Computed values

rock-salt SnTe (Fm-3m), -0.75% uniaxial strain along [001] by r2SCAN meta-GGA -> total energy per atom referenced to zero strain 0.914 meV/atom, applied uniaxial stress (σ > 0 for tension) -1.021 GPa
Au2In2BiSb (P-4m2), +2% biaxial strain in the (001) plane by PET-OMat-S (machine-learned potential) -> total energy per atom referenced to zero strain 4.004 meV/atom, mean biaxial stress (tension positive) 1.187 GPa
wurtzite magnesium selenide, +2% biaxial strain in the (0001) plane by DFT-LDA -> total energy per atom referenced to zero strain 5.087 meV/atom, mean biaxial stress (tension positive) 1.387 GPa
BeCu2SiS4 (I-42m), +3% biaxial strain in the (100) plane, other dimensions held by DFT (PBEsol) -> total energy per atom referenced to zero strain 18.26 meV/atom, mean biaxial stress (tension positive) 5.609 GPa